When an interstitial boron atom (B_i) in palladium silicide (space group P-62m) (another low site, B next to 6 Pd and 2 Si, host Si displaced off the lattice sites, 1.06 Å from the nearest ideal Si site) is calculated with r²SCAN (remark: not checked against measurements), the energy above the r2SCAN ground-state configuration (B coordinated by 2 Si and 3 Pd, ZPE not included) is 0.11 eV.
When F out-diffusion at the Mo(111) surface (1.9 F atoms/nm², from its most stable site 2.15 to 4.3 Å deep to that up to 2.15 Å deep) is calculated with RPBE on rescaled rev-vdW-DF2 geometries (remark: not checked against measurements), the overall energy barrier without zero-point correction is 0.33 eV.
When an O atom (bonded to C, and to Hf of the surface; accepting an H bond from N) of intact adsorbed HCOOH on aminated monoclinic HfO2(001) slab with 3.8 NH2 and 3.8 OH per nm², both in bridge sites (coverage 0.95 per nm²) is calculated with r2SCAN on r2SCAN+rVV10 geometries (remark: the surface is metastable, as it has a lower form; at best metastable, as a reacted form is lower), the net Bader charge of the oxygen atom in the ground state is -1.23 e.
When the band of the symmetric Si-N stretch of NH bonded to two Si (mixed with the symmetric Si-C stretch of CH3 bonded to Si; rock of CH3 bonded to Si; one mode per cell) at the reacting site after the step N-H* + SiMe2(NMe2)2 → N-SiMe2(NMe2)* + HNMe2 on β-Si3N4(0001) with 6.0 NH2 and 6.0 NH per nm² (1.5 nm² cell) is calculated with r2SCAN+rVV10 (remark: the product may have lower forms), the mean internuclear distance r of the bonds taking part in the stretch is 1.718 Å and the k∥ (Cartesian, interatomic, along the bond) is 19.7 eV/Å².
When an O vacancy near the interface of orthorhombic HfO2(100) on amorphous SiO2 (5.7 Å into the orthorhombic HfO2 from interface 2, at a site bonded to 3 Hf, Fermi level at the VBM of orthorhombic HfO2, against O2 molecules) is calculated with r²SCAN (remark: one site in one model; not checked against measurements), the defect formation energy in charge state +1 is 3.60 eV, the defect formation energy in charge state 0 is 6.94 eV, the defect formation energy in charge state -1 is 11.41 eV and the defect formation energy in charge state -2 is 15.88 eV.
We ran DD-PBE0 on HSE06 geometries on a magnesium substitutional on gallium complexed with an iron substitutional on gallium (Mg_Ga–Fe_Ga) in alpha-gallium nitride (charge -1, spin 5/2, about Cs symmetry, nucleus: Ga with 4 N at 1.91 to 1.96 Å, 3.21 Å from the atom with the most spin, mean of 2 alike) and found that its ⁶⁹Ga quadrupole coupling constant is -11.0 MHz and its integrated spin magnetization in the atom's Voronoi volume is 0.009 electrons.
When a Zn atom (with a share of the trapped electrons; neighbours O at 2.02, 2.06 and 2.10 Å; nearest metal Ga at 2.71 Å; 1.48 Å from the defect) at an O vacancy (charge 0; the missing O was bonded to 2 In, 1 Ga and 1 Zn; nearest metals Zn at 1.5 Å, Ga at 1.7 Å, In at 2.2 Å, In at 2.7 Å and In at 3.2 Å) in amorphous InGaZnO_x (In/Ga/Zn molar ratio 3/2/1) is calculated with LAK ΔSCF on r2SCAN geometries (remark: not checked against measurements; a learned potential made the glass), the Zn 2p BE shift vs. mean Zn BE of the defect-free film is 0.41 eV.
We ran r2SCAN ΔSCF on r2SCAN+rVV10 geometries on a C atom (in C2H6Al; bonded to 3 H and Al; one of 2 alike) of the adsorbed product of the step O-H* + AlMe3 → O-AlMe2* + CH4 on hydroxyl-terminated hexagonal La2O3(0001) with a surface OH density of 10.0 nm⁻² (coverage 0.83 per nm²) (remark: not checked against measurements; one of several forms of this termination; the surface is metastable, as it has a lower form; the product may have lower forms) and found that its initial-state shift ΔE_init(C 1s) relative to C bonded to 3 H and Al in a free AlMe3 molecule is -1.19 eV.
We ran ωB97M-V//ωB97X-D3(BJ) on the gas-phase dissociative ionization Co(CO)(NO)(thf) + e⁻ → Co(CO)(NO) + C4H8O⁺ + 2 e⁻ (thf: tetrahydrofuran) (remark: not checked against measurements; spin-contaminated) and found that its reaction threshold energy from thermochemistry at 0 K is 10.25 eV.
We ran optB88-vdW//rev-vdW-DF2 on the cleavage of (CH3)3CNH2* into CH3C(CH2)(CH3)NH2* and H* on the (0001) face of ruthenium predosed with 3.1 Me-amd per square nanometre (1.59 nm² cell, Me-amd: N,N'-dimethylacetamidinate) (remark: the same calculation in rev-vdW-DF2 missed its lab check on clean surfaces' barriers; it binds differently on the clean surface; the clean surface's cell may differ in width) and found that its change in transition-state energy from the clean surface, with both energies relative to the gas is 1.54 eV.
When vacancy-assisted bismuth migration in tungsten (space group Im-3m) (on W's site, paired with a vacancy of W) is calculated with optB86b-vdW on r2SCAN geometries (remark: the same calculation in r2SCAN missed its lab check on differences between solutes), the diffusion activation energy at the equilibrium vacancy concentration is 4.42 eV and the Ea for diffusion at constant cv is 1.15 eV.
When an O atom (bonded to 3 Ga; 1.68 Å from the defect) at interstitial H (charge -1; as a hydroxyl; nearest metals Ga at 2.2 Å, In at 2.6 Å, Ga at 2.8 Å, Ga at 2.8 Å and Ga at 3.1 Å) in amorphous In-Ga oxide (In:Ga = 1:5) is calculated with HSE06 on r2SCAN geometries (remark: such values missed their lab check; a learned potential made the glass; metals trap two of the electrons, and in HSE06 such forms are almost never as stable as charge +1; includes a lasting rearrangement of the glass), the electric quadrupole coupling constant C_Q of the O-17 nucleus is 3.65 MHz.
When the reaction SnCl3* → SnCl2* + Cl* (decomposition of an adsorbed fragment; the group's Cl moves to a surface Si atom that is three or more bonds from its site, and its Sn atom bonds to a surface Si atom that is three or more bonds from its site) at neighbouring atoms of two dimers in one row (Si-SnCl3 and Si-Cl) on otherwise bare Si(001)-2×1 (2.36 nm² cell) is calculated with r2SCAN+rVV10 (remark: the surface rearranged as it relaxed), the ZPE correction to the forward activation energy is 0.00 eV.
We ran r²SCAN on Cu grain boundary diffusion along the Σ9 (221)[1-10] symmetric tilt boundary in fcc Ir (remark: this method missed its lab check) and found that its energy of substitutional Cu relative to the lowest-energy Cu configuration there is 0.00 eV, its substitutional copper–iridium vacancy pair energy relative to the most stable copper state there is 1.30 eV and its E(Cu interstitial or interstitialcy) − E(most stable Cu state there) is 1.21 eV.
When the gas-phase abstraction Rh(EtCp)(CO)2 + Cl → Rh(cyclo[C(CH2CH2)CHCHCHCH])(CO)2 + HCl is calculated with r2SCAN-D4//ωB97X-D3(BJ) (remark: the same calculation in ωB97M-V missed its lab check on activation energies; the saddle lies below the separated products), the enthalpic barrier at 298 K from infinitely separated reactants along the doublet reaction path is -45.8 kJ mol⁻¹.
We ran GGA-PBEsol on the band of the O-H stretch of weakly hydrogen-bonded OH bonded to Si (one mode per cell) at the reacting site before the step O-SiMe3* + ZrCp(NMe2)3 → O-Zr(C5H5)(NMe2)2* + SiMe3(NMe2) (earlier: SiMe3(NMe2) binds at O-H and loses NMe2 as HNMe2) on (101)-oriented alpha-cristobalite SiO2 with 4.9 Q3 Si-OH surface sites per nm² (1.6 nm² cell) (remark: not checked against measurements) and found that its infrared intensity per cell for polarization perpendicular to the surface is 16 km/mol.
We ran ωB97M-V/SMD//B3LYP-D4 on the aqueous cleavage of the Si-P bond of SiH2(OH)-PH2 (a cluster model of phosphorus-doped silicon) by F⁻ with NH4⁺ (3 further explicit waters, etchant at 1 mol/L, its parts already together, associative path) (remark: this method missed its lab check) and found that its ΔE_elec of the product complex vs. separated reactants is -94.0 kJ mol⁻¹.
When an O atom (bonded to 4 In; 2.85 Å from the defect) at interstitial H (charge +1; as a hydroxyl; nearest metals In at 2.6 Å, In at 2.6 Å, In at 2.6 Å, In at 2.8 Å and Zn at 2.8 Å) in amorphous In-Zn oxide (In:Zn = 5:1) is calculated with LAK on r2SCAN geometries (remark: such values missed their lab check; a learned potential made the glass; includes a lasting rearrangement of the glass), the electric quadrupole coupling constant C_Q of the O-17 nucleus is -2.39 MHz.
When C on Al's site next to a vacancy of Al in alpha-Al2O3 (space group R-3c) (charge +3, spin 5/2, about C1 symmetry, nucleus: O with 3 Al at 1.86 to 1.94 Å, 8.9 Å from the atom with the most spin, mean of 2 alike) is calculated with r2SCAN on HSE06 geometries, the e²qQ/h for ¹⁷O is -11.1 MHz and the integrated spin magnetization in the atom's Voronoi volume is 0.686 electrons.
We ran RPBE//r2SCAN+rVV10 on the reaction H2 → H* + H* (dissociative adsorption) on Cu(110) clean surface (1.08 nm² cell) (remark: r2SCAN+rVV10 missed its lab check on barriers) and found that its Ea (relative to the adsorbed state) is 0.55 eV, its TS energy vs. separated reactants is 0.74 eV, its reverse barrier height Eb,rev is 0.82 eV and its overall barrier height, largest energy difference between any state and a later, higher one is 0.74 eV.
We ran r2SCAN with HSE06 band edges on a strontium substitutional on aluminum (Sr_Al) in InAl3P4 (space group P-43m) (an ordered alloy, in the growth that favours it most, with chemical potentials relative to the elements of -2.39 eV for Sr and -1.25 eV for Al) (remark: not converged with the cell's size; not checked against measurements) and found that its formation energy in the 0 charge state with the Fermi level at the valence band maximum is 2.96 eV, its formation energy in the -1 charge state with the Fermi level at the valence band maximum is 3.71 eV and its defect formation energy E^f for a mid-gap Fermi level is 2.51 eV.
When the reaction Hf(HN(CH3)2)(N(CH3)2)Cp(NH)* → Hf(N(CH3)2)Cp(NH)* + HN(CH3)2* on Hf/N-terminated HfN(100) is calculated with optB88-vdW//rev-vdW-DF2 (remark: the same calculation in rev-vdW-DF2 missed its lab check), the activation barrier relative to the adsorbed reactant is 0.09 eV.
When gaseous Sc(NH2)2Br is calculated with ωB97X-D3(BJ), the dipole moment μ is 3.43 D.
When an O atom (bonded to 4 In at 2.12 to 2.22 Å) in amorphous In-Zn oxide (In:Zn = 2:1) (defect-free, quenched sample 7) is calculated with r2SCAN with semicore states (remark: such values missed their lab check; a learned potential made the glass), the electric quadrupole coupling constant C_Q of the O-17 nucleus is 3.21 MHz.
When an ordered monolayer of the phosphonic acid C11H25O4P (R-PO(OH)2 → RPO3H* + ½ H2, R = 11-hydroxyundecyl) on bare Au(111) surface (3.92 molecules per nm², 2 per cell) is calculated with r2SCAN+rVV10 on rev-vdW-DF2 geometries (remark: not checked against measurements; without the herringbone reconstruction), the ΔE_rxn per molecule (vs uncoated surface + gas, negative if favourable) is -1.47 eV and the work function of the bare surface is 5.30 eV.
When B on Ge's site next to interstitial F in zinc-blende SiGe (space group F-43m) (an ordered alloy, charge -1, spin 1/2, about Cs symmetry, nucleus: Si with 4 Ge at 2.38 to 2.40 Å, 5.54 Å from the atom with the most spin, mean of 2 alike) is calculated with HSE (remark: this charge is never the stable one; probably depends on the cell's size), the integrated spin magnetization in the atom's Voronoi volume is 0.021 electrons, the PAW-sphere s spin population of the atom is 0.003 electrons and the p-projected spin magnetization within the atom's PAW sphere is 0.007 electrons.
When an O atom (bonded to 4 In; to 3 In without the defect; 3.45 Å from the defect) at an O vacancy holding one H (charge -1; as H on metal; the missing O was bonded to 3 In; nearest metals In at 1.4 Å, In at 2.2 Å, In at 2.6 Å, In at 3.6 Å and Ga at 3.8 Å) in amorphous InGaZnO_x (In/Ga/Zn molar ratio 4/1/1) is calculated with r²SCAN (remark: not checked against measurements; a learned potential made the glass; metals trap two of the electrons, and in HSE06 such forms are almost never as stable as charge +1; includes a lasting rearrangement of the glass; without the cell's charged background, about 0.2 eV higher per unit of positive charge; with the core hole its sign may differ), the O 1s XPS binding energy shift (initial-state approximation) referenced to the mean of all O sites in the defect-free film is -0.07 eV and the initial-state oxygen 1s core-electron binding energy minus that of the same atom without the defect is 0.19 eV.
When an O atom (bonded to 3 In; 3.62 Å from the defect) at interstitial H (charge -1; as a hydroxyl; nearest metals In at 2.5 Å, In at 2.7 Å, In at 2.8 Å, Ga at 2.8 Å and Ga at 2.9 Å) in amorphous InGaZnO_x (In/Ga/Zn molar ratio 10/1/1) is calculated with r²SCAN (remark: such values missed their lab check; a learned potential made the glass; it may ionize in a larger cell; metals trap two of the electrons, and in HSE06 such forms are almost never as stable as charge +1), the electric quadrupole coupling constant C_Q of the O-17 nucleus is 5.82 MHz and the EFG tensor asymmetry is 0.41.
When interstitial O in the subsurface of Al-terminated Al3Ti(110) (the most weakly bound atom of an adsorbed layer of 5.7 O atoms/nm² (4 per cell), with the others left on the surface, most stable site 2.15 to 5 Å deep) is calculated with rev-vdW-DF2 (remark: this method missed its lab check on pure metals; reference state: metastable, as a structure with another adatom moved lies lower), the relative energy (on-surface oxygen taken as zero) is 1.48 eV.
When a silicon interstitial (Si_i) in zinc-blende silicon carbide (3C polytype, charge +2, spin 1, about C3v symmetry) is calculated with r2SCAN on HSE06 geometries (remark: such values missed their lab check; the ground state is unsure; the cell is far too small for this state; not corrected for spin contamination; values under 150 MHz may be the supercell's), the axial ZFS DSS from the spin-spin interaction alone is 11 MHz and the magnitude of the spin-spin contribution to the fine-structure parameter E is 0.00 MHz.
We ran HISS on a manganese substitutional on zirconium (Mn_Zr) in baddeleyite (zirconia) (net spin 3 μB at charge 0 and 4 μB at charge -1) (remark: such values missed their lab check) and found that its emission FWHM at 0 K for electron capture in charge state 0 is 0.66 eV.
When an unsupported 0.79-nm-thick nanosheet with (0001) faces, made of cobalt (space group P63/mmc) (4 atomic layers, with 9.6 Cl atoms/nm² adsorbed in an ordered layer on the top face) is calculated with GGA-PBEsol (remark: not checked against measurements; the adsorbed atoms are so close that they probably repel and overlap), the chlorine adsorption energy ΔE_ads per adatom (referenced to ½ Cl2, negative if favorable, without zero-point correction) is -1.15 eV.